Simulation summary

The (100) facet of OsBiSe [No. 14] (12.0 Å film) was studied in r2SCAN (remark: doubtful), where its WF equals 4.5 eV.